Calculations on Ru at the Σ3 (112)[1-10] symmetric tilt grain boundary of bcc W (most favorable segregation site, 1 solute per 0.74 nm²) with r2SCAN yield a solute-to-nearest-W distance for the Ru solute of 2.69 Å, a Q_Bader(Ru solute) of -0.76 e and a Ru solute Voronoi volume of 16.0 Å^3.